| Crystal | Space group | Case | Method | Remark | Result |
|---|---|---|---|---|---|
| CaScPt₂Al | #119 | neutral Al_Sc center, 25-atom cell | PBEsol | - | density of states within about 0.4 eV of the Fermi level 0.529 states/eV per atom |
| rock-salt TiN | Fm-3m | - | vdW-DF3-opt2 | - | density of states within about 0.4 eV of the Fermi level 0.416 states/eV per atom |
| TiCoPtAl | #119 | Hf_Ti center, 1 in 8 | HSE12s | doubtful: the average over energy may be far from the value at the Fermi level itself, and can even change the other way | density of states within about 0.4 eV of the Fermi level 0.102 states/eV per atom |
| ZrPd₁₂Bi₃ | #123 | neutral Oᵢ center, 32-atom cell | r2SCAN | - | density of states within about 0.4 eV of the Fermi level 0.475 states/eV per atom |
| L10 VRh | - | Ge_Rh center, 1 in 16 | r2SCAN+rVV10+SOC | - | density of states within about 0.4 eV of the Fermi level 0.948 states/eV per atom |
| B33 HfPt | Cmcm | neutral Pt vacancy, 24-atom cell | LDA | - | density of states within about 0.4 eV of the Fermi level 0.596 states/eV per atom |
| Sr₂Cu₄InGe₃ | #115 | - | AM05 | - | density of states within about 0.4 eV of the Fermi level 0.438 states/eV per atom |
| FeCo11 | C2 | Mn substituting for Co (site 4 of 4), 1 in 33 | PBEsol | doubtful | density of states within about 0.4 eV of the Fermi level 1.128 states/eV per atom; spin polarisation near the Fermi level -29.67 %; net spin moment of the cell 52.36 μB; largest spin moment on one atom 2.499 μB |